| Formula | Symmetry | Theory | Formation energy [eV per atom] |
|---|---|---|---|
| PdP4S3 | I-43m | r2SCAN+rVV10 | -0.20 |